crystal & symmetry & case & method & remark & activation energy of diffusion at a fixed vacancy concentration [eV] \\
\hline
RuSi & Pm-3m & Mn migration by the vacancy mechanism, on Ru's site, paired with a vacancy of Ru & RPBE on r2SCAN geometries & the same calculation in r2SCAN missed its lab check; an upper bound; sensitive to the numerical settings & 3.76 \\
Ru2Al3 & I4/mmm & Y migration by the vacancy mechanism, on Al's site, paired with a vacancy of Al & DFT (r2SCAN) & this method missed its lab check; an upper bound & 1.40 \\
titanium disilicide & Fddd, orthorhombic & Be diffusing by the vacancy mechanism, substituting for Si, as a complex with a vacant Si site, axes ordered a < b < c & DFT (r2SCAN) & this method missed its lab check & 0.68 \\